{"formula": "Br2 on Ir(111) with one fcc-hollow O per four surface Ir atoms in a (2×2) arrangement", "case": "not dissociated, surface concentration 0.98E14 cm-2", "xc": "rev-vdW-DF2", "remark": "at best metastable, as a reacted form is lower in r2SCAN+rVV10", "minimum Br-Ir distance between adsorbate Br and surface Ir [Å]": 2.47}